Calculations on Si migration by the vacancy mechanism in RuTi (space group Pm-3m) (on Ti's site, paired with a vacancy of Ti) with PBEsol on r2SCAN geometries (remark: not checked against measurements; an upper bound; activation energies built on it missed their lab check) yield a migration energy for three-dimensional diffusion of 2.71 eV and an E$_{saddle}$,max (solute hops) − E$_{min}$ (solute–vacancy pair) of 1.92 eV. Calculations on vacancy-assisted vanadium migration in TaB$_2$ (space group P6/mmm, hexagonal) (substituting for Ta, as a complex with a vacant Ta site) with PBEsol on r2SCAN geometries (remark: not checked against measurements; activation energies built on it missed their lab check) yield an in-plane migration barrier, (001) plane of 5.93 eV, an E$_m$ (3D), upper bound of 8.60 eV and an E$_{saddle}$,max (solute hops) − E$_{min}$ (solute–vacancy pair) of 4.42 eV. With RPBE on r2SCAN geometries, we obtain for migration of the Be interstitial in WC (space group P-6m2, hexagonal) (remark: not checked against measurements) an in-plane migration barrier, (001) plane of 5.05 eV, an E$_m$ (3D), upper bound of 6.49 eV and a highest saddle-point energy along the Be diffusion path relative to bulk Be of 5.81 eV. With DFT-PBEsol, we obtain for diffusion of the pair of substitutional P and a vacancy on Si sites along the (113) twin boundary in C54 TiSi2 (with a the shortest axis and c the longest) (remark: not checked against measurements) a [1-10] migration barrier of 1.39 eV, a lowest-direction migration energy relative to bulk of 0.72 eV and a migration barrier in the easiest direction minus the bulk's, plus the segregation energy of -1.21 eV. With PBEsol on r2SCAN geometries, we obtain for vacancy-assisted Mn migration in NbN (space group P-6m2, hexagonal) (substituting for Nb, as a complex with a vacant Nb site) (remark: not checked against measurements; activation energies built on it missed their lab check) an in-plane migration barrier, (001) plane of 2.68 eV, an E$_m$ (3D), upper bound of 3.29 eV and an E$_{saddle}$,max (solute hops) − E$_{min}$ (solute–vacancy pair) of 1.65 eV. With DFT-HSE06, we obtain for Pt migration by the interstitial mechanism in CaF2 (space group Fm-3m) (path: the lowest for long-range travel, charge 0) (remark: not checked against measurements) a migration barrier of 0.80 eV. Calculations on Ta migration by the interstitial mechanism in V2AlC (space group P63/mmc) with RPBE on r2SCAN geometries (remark: not checked against measurements) yield an in-plane migration barrier, (001) plane of 1.63 eV, an E$_m$ (3D), upper bound of 5.17 eV and a highest saddle-point energy along the Ta diffusion path relative to bulk Ta of 5.60 eV. With DFT-HSE06, we obtain for V$_{\mathrm{P}}$-mediated Se$_{\mathrm{P}}$ diffusion in GaP (path: the lowest for long-range travel, charge -2) (remark: not checked against measurements) a migration barrier of 3.06 eV. With DFT-PBEsol, we obtain for diffusion of the pair of substitutional C and a vacancy on Si sites along the (103)[010] symmetric tilt grain boundary in C11b WSi2 (remark: not checked against measurements) a [010] migration barrier of 2.09 eV, a [-301] migration barrier of 3.27 eV, a lowest-direction migration energy relative to bulk of 0.17 eV and a migration barrier in the easiest direction minus the bulk's, plus the segregation energy of -2.17 eV. Calculations on Al migration by the vacancy mechanism in ZrSi2 (space group Cmcm) (on Si's site, paired with a vacancy of Si, axes c < a < b) with optB86b-vdW on r2SCAN geometries (remark: not checked against measurements; activation energies built on it missed their lab check) yield a migration barrier E$_m$ (∥ [001]) of 1.12 eV, an upper-bound migration barrier for diffusion in the (010) plane of 1.13 eV, an E$_m$ (3D), upper bound of 1.99 eV and an E$_{saddle}$,max (solute hops) − E$_{min}$ (solute–vacancy pair) of 0.83 eV. Calculations on migration of the Re interstitial in TiN (space group Fm-3m, cubic) with optB86b-vdW on r2SCAN geometries (remark: not checked against measurements) yield a migration energy for three-dimensional diffusion of 1.28 eV and a highest saddle-point energy along the Re diffusion path relative to bulk Re of 12.13 eV. Calculations on vacancy-assisted Cr migration in NbSi$_2$ (space group P6$_2$22, hexagonal) (substituting for Nb, as a complex with a vacant Nb site) with RPBE on r2SCAN geometries (remark: not checked against measurements; an upper bound; activation energies built on it missed their lab check) yield a migration barrier E$_m$ (∥ [010]) of 4.71 eV, an E$_m$ (3D), upper bound of 4.76 eV and an E$_{saddle}$,max (solute hops) − E$_{min}$ (solute–vacancy pair) of 4.59 eV. Calculations on migration of the Pt interstitial in RhSi (space group Pnma, orthorhombic) (cell setting with b < a < c) with optB86b-vdW on r2SCAN geometries (remark: not checked against measurements) yield a migration barrier E$_m$ (∥ [010]) of 0.96 eV, a migration energy for three-dimensional diffusion of 2.25 eV, a highest saddle-point energy along the Pt diffusion path relative to bulk Pt of 3.49 eV, a ΔE (true interstitial − most stable form, on a host atom's site) of 0.34 eV and an interstitial migration energy E$_m$ along a path that never takes a substitutional site of 1.44 eV. With RPBE on r2SCAN geometries, we obtain for Cd migration by the interstitial mechanism in IrSi (space group Pnma) (axes b < a < c) (remark: not checked against measurements) a migration barrier E$_m$ (∥ [010]) of 1.60 eV, a migration energy for three-dimensional diffusion of 2.02 eV and a highest saddle-point energy along the Cd diffusion path relative to bulk Cd of 4.96 eV. Calculations on migration of the Ag interstitial in Ti$_2$AlN (space group P6$_3$/mmc, hexagonal) with PBEsol on r2SCAN geometries (remark: not checked against measurements) yield an in-plane migration barrier, (001) plane of 0.20 eV, an E$_m$ (3D), upper bound of 9.94 eV and a highest saddle-point energy along the Ag diffusion path relative to bulk Ag of 2.59 eV. With DFT-PBEsol, we obtain for diffusion of the interstitial C in bulk tetragonal MoSi2 (remark: the same calculation in r2SCAN missed its lab check) a migration energy of 0.40 eV. With DFT-PBEsol, we obtain for diffusion of the pair of substitutional Ru and a vacancy on Al sites in bulk θ-CuAl2 (remark: not checked against measurements) a migration energy of 1.14 eV. With DFT-PBEsol, we obtain for diffusion of the O vacancy in bulk monoclinic ZrO2 (net charge 0 e) (remark: the same calculation in r2SCAN missed its lab check; not relaxed in its magnetic state) a migration energy of 1.42 eV. With PBEsol on r2SCAN geometries, we obtain for migration of the Nb interstitial in Ti$_3$SiC$_2$ (space group P6$_3$/mmc, hexagonal) (remark: not checked against measurements; a lower, disordered structure isn't counted) an in-plane migration barrier, (001) plane of 0.42 eV, a highest saddle-point energy along the Nb diffusion path relative to bulk Nb of 2.95 eV, a ΔE (true interstitial − most stable form, on a host atom's site) of 0.09 eV and an interstitial migration energy E$_m$ along a path that never takes a substitutional site of 0.97 eV. Calculations on vacancy-assisted Sb migration in NiSi (space group Pnma, orthorhombic) (replacing silicon, paired with a silicon vacancy, b the shortest and c the longest axis) with PBEsol on r2SCAN geometries (remark: not checked against measurements; an upper bound; activation energies built on it missed their lab check) yield a migration barrier E$_m$ (∥ [010]) of 1.61 eV, an E$_m$ (3D), upper bound of 1.92 eV and an E$_{saddle}$,max (solute hops) − E$_{min}$ (solute–vacancy pair) of 0.80 eV. Calculations on vacancy-assisted Cu migration in ScAl (space group Pm-3m, cubic) (substituting for Sc, as a complex with a vacant Sc site) with DFT-r2SCAN (remark: not checked against measurements; the whole cell distorts, so it may depend on the cell's size; an upper bound; activation energies built on it missed their lab check) yield a migration energy for three-dimensional diffusion of 1.76 eV and an E$_{saddle}$,max (solute hops) − E$_{min}$ (solute–vacancy pair) of 1.16 eV. Calculations on vacancy-assisted Zn migration in NiSi$_2$ (space group Fm-3m, cubic) (substituting for Si, as a complex with a vacant Si site) with PBEsol on r2SCAN geometries (remark: not checked against measurements; an upper bound; activation energies built on it missed their lab check) yield a migration energy for three-dimensional diffusion of 1.30 eV and an E$_{saddle}$,max (solute hops) − E$_{min}$ (solute–vacancy pair) of 0.96 eV. Calculations on vacancy-assisted K migration in Ti$_5$Si$_3$ (space group P6$_3$/mcm, hexagonal) (substituting for Ti, as a complex with a vacant Ti site) with optB86b-vdW on r2SCAN geometries (remark: not checked against measurements; activation energies built on it missed their lab check) yield a migration barrier E$_m$ (∥ [001]) of 2.82 eV, an E$_m$ (3D), upper bound of 3.97 eV and an E$_{saddle}$,max (solute hops) − E$_{min}$ (solute–vacancy pair) of 2.82 eV. Calculations on vacancy-assisted Be migration in TiC (space group Fm-3m, cubic) (substituting for C, as a complex with a vacant C site) with optB86b-vdW on r2SCAN geometries (remark: not checked against measurements; activation energies built on it missed their lab check) yield a migration energy for three-dimensional diffusion of 2.07 eV and an E$_{saddle}$,max (solute hops) − E$_{min}$ (solute–vacancy pair) of 0.95 eV.